First-principles data

According to DFT-HSE06, a Si–Ti defect pair (Si<sub>Hf</sub>–Ti<sub>Hf</sub>) in monoclinic HfO<sub>2</sub> (charge -1, spin 1/2, about C1 symmetry, nucleus: Ti with 7 O at 2.01 to 2.33 Å and 1 Si at 2.83 Å, part of the defect and with the most spin) has a Voronoi spin population of the atom of 0.905 electrons, a N<sub>s</sub>↑ − N<sub>s</sub>↓ in the atom's PAW sphere of 0.005 electrons, a p-projected spin magnetization within the atom's PAW sphere of 0.007 electrons and a d contribution to the site's PAW-sphere spin magnetisation of 0.870 electrons.
At the DFT-HSE06 level, B on Si's site next to interstitial F in 4H-SiC (P63mc) (4H polytype, charge -1, spin 1/2, on the quasi-cubic site of Si, about C1 symmetry, nucleus: F with 1 B at 1.39 Å, part of the defect, 1.9 Å from the atom with the most spin) (remark: this charge is never the stable one) shows a Voronoi spin population of the atom of 0.077 electrons, a N<sub>s</sub>↑ − N<sub>s</sub>↓ in the atom's PAW sphere of 0.012 electrons and a p-projected spin magnetization within the atom's PAW sphere of 0.053 electrons.